monoclinic WC3O8 (space group C2) by MACE-MPA-0 (machine-learned potential) => volume 9.7 A^3/atom